CrSbS2 (space group Pc) / r2SCAN+rVV10 / shortest Cr–S distance: 2.36 Å / shortest Sb–S distance: 2.63 Å